Computed values

Task: estimate the r²SCAN result for an O atom (bonded to 3 Ga; to 4 Ga without the defect; 3.97 Å from the defect) at interstitial H (charge +1; as a hydroxyl; nearest metals Ga at 2.3 Å, Ga at 2.4 Å, Zn at 2.4 Å, Ga at 2.7 Å and Ga at 2.8 Å) in amorphous Ga-Zn-O with Ga:Zn = 5:1 (remark: not checked against measurements; a learned potential made the glass; without the cell's charged background, about 0.2 eV higher per unit of positive charge; with the core hole its sign may differ).
Answer: initial-state ΔBE(O 1s) vs. the O mean in the defect-free film 0.30 eV and change in the atom's initial-state O 1s binding energy on introducing the defect 0.03 eV

Task: estimate the r²SCAN result for an O atom (bonded to 3 In and 1 Zn; to 3 In without the defect; 3.92 Å from the defect) at interstitial H (charge -1; as a hydroxyl; nearest metals Zn at 2.4 Å, Zn at 2.5 Å, In at 2.7 Å, Zn at 2.9 Å and Zn at 3.3 Å) in non-crystalline In–Ga–Zn oxide with [In]:[Ga]:[Zn] = 5:1:6 (remark: not checked against measurements; a learned potential made the glass; it may ionize in a larger cell; metals trap two of the electrons, and in HSE06 such forms are almost never as stable as charge +1; without the cell's charged background, about 0.2 eV higher per unit of positive charge; with the core hole its sign may differ).
Answer: initial-state ΔBE(O 1s) vs. the O mean in the defect-free film 0.05 eV and change in the atom's initial-state O 1s binding energy on introducing the defect 0.19 eV